First-principles data

monoclinic hafnia(001) surface (7.9-Å-thick slab) was studied in SevenNet-l3i5 (machine-learned potential), where its specific surface energy equals 1.22 J m⁻².

trigonal MgCd2SeTe2(11-20) surface in P3m1 (6.8-Å-thick slab) was studied in PBEsol (remark: doubtful: it includes the strain energy of another functional's geometry), where its specific surface energy equals 0.39 J m⁻².

Within PBE, the (100) surface of YTaO4 in P21 (10.3 Å film) is found to have a specific surface energy of 1.01 J m⁻².

orthorhombic NiCoGeSi(010) surface in Pmn2_1 (10.5-Å-thick slab) was studied in r2SCAN (remark: doubtful: it includes the strain energy of another functional's geometry), where its specific surface energy equals 2.33 J m⁻².

Within r2SCAN+rVV10, orthorhombic W3GeSi5(010) surface in Fmm2 (13.8-Å-thick slab) (remark: doubtful: it includes the strain energy of another functional's geometry) is found to have a specific surface energy of 2.78 J m⁻².

Within optB88-vdW, orthorhombic ordered NbAs0.5P0.5(010) surface in Imm2 (6.8-Å-thick slab) (remark: doubtful: it includes the strain energy of another functional's geometry) is found to have a specific surface energy of 2.52 J m⁻².

The (111) face of cubic copper (Cu) in Fm-3m (16.5-Å-thick slab) was studied in PBEsol, where its specific surface energy equals 1.58 J m⁻². As measured, Cu (Fm-3m) has a mean surface energy of 1.65 J/m² (solid-vapour).

The (11-20) surface of theta-TaN in P-6m2 (7.3 Å film) was studied in r2SCAN, where its specific surface energy equals 3.43 J m⁻².